First-principles data

With r2SCAN on r2SCAN+rVV10 geometries, we obtain for a surface Ru atom (bonded to 9 Ru, and to O of the adsorbate; level with the adsorbate-free surface's top heavy atom; one of 2 alike) beside intact adsorbed Si(nPr)(OMe)3 on adsorbate-free Ru(0001) (coverage 0.63 × 10¹⁴ cm⁻²) a Q_Bader of Ru (ground state) of 0.10 e and a q_Bader(Ru) with the core hole (hole charge included) of -0.18 e.